Calculated properties

With PBEsol on HSE06 geometries, we obtain for an O vacancy (charge +2; 3.0 Å into the orthorhombic Hf0.5Zr0.5O2 from the interface; nearest its centre are O at 2.2 Å, O at 2.2 Å and Hf at 2.3 Å) in a stack of o-Hf0.5Zr0.5O2(100) on a-SiO2 (remark: atoms' shifts narrowly missed their lab check; one small model of the interface; the alloy is an ordered stand-in) a defect-induced initial-state Zr 3d core-level shift for one atom 2.6 Å from the defect center of 0.35 eV, a defect-induced initial-state Hf 4f core-level shift for one atom 2.7 Å from the defect center of 0.24 eV, a defect-induced O 1s core-level binding energy shift (initial-state approximation, single atom at 2.7 Å from the defect centre, 3rd highest in value of 3 groups there) of 0.28 eV, a defect-induced chemical shift of the oxygen 1s binding energy (initial state, one atom, 2nd highest value among 3 environments at 2.7 Å from the defect centre) of 0.35 eV, a defect-induced initial-state O 1s binding-energy shift for one atom 2.7 Å from the defect center (highest value among 3 site types at that distance) of 0.47 eV and a defect-induced initial-state O 1s core-level shift for one atom 2.9 Å from the defect center of 0.31 eV.